| formula | space group | functional | DOS within ~0.4 eV of EF [states/eV per atom] |
|---|---|---|---|
| InRh2Nb2 | I4/mmm | r2SCAN+rVV10 | 0.807 |